First-principles data

Crystal & Space group & Case & Functional & Remark & Result \\
\hline
tetragonal ZrTa$_{2}$Fe$_{3}$ & P4/mmm, tetragonal & - & DFT-PBEsol & - & transverse speed of sound in a polycrystal 2.331 km/s; elastic Debye temperature 321.3 K \\
SiP2O6F2 & P-3 & -0.75% biaxial strain in the (0001) plane & rev-vdW-DF2 & doubtful & hole mass (harmonic mean over directions) 2.932 m_e \\